crystal & method & remark & additional surface stress [N/m] \\
\hline
Si(111) terminated with 2/3 H and 1/3 F under −3% strain & DFT-PBEsol & counted from the hydrogen-terminated face & -0.0386 \\